| Formula | Space group | Case | Theory | Result |
|---|---|---|---|---|
| L12 Pt3Sc | No. 221 | Sc-site Y, substituted fraction x = 1/8 | DFT (PBE) | lattice constant a 4.016 Å; mean distance from the doped site to its 12 nearest neighbours 2.884 Å; change in volume per atom 1.158 % |
| O4SnTi | No. 65 | Ti-site Zr, substituted fraction x = 1/4 | DFT (PBEsol) | lattice constant a 6.703 Å; lattice constant b 6.689 Å; lattice constant c 3.103 Å; mean distance from the doped site to its 6 nearest neighbours 2.078 Å; change in volume per atom 2.767 % |